formula  system  functional  remark  result
the gas-phase dissociative ionization e⁻ + OsF5 → OsF4 + F⁺ + 2 e⁻  -  CCSD(T)//ωB97X-D3(BJ)  not checked against measurements; a ground state's spin is unsure  0 K thermochemical limit for the reaction 20.33 eV
bare bixbyite In2O3(111)  C atom (bonded to 2 H, C and S) of intact adsorbed EtSH, coverage 0.56 per nm²  r2SCAN+rVV10  at best metastable, as a reacted form is lower  smallest bond length d(C–H) 1.09 angstrom; maximum bond distance r_max(C–H) 1.10 angstrom; length of the C–C bond 1.52 angstrom; d(C–S) 1.83 angstrom; Δz above the uppermost heavy atom of the adsorbate-free surface 1.7 angstrom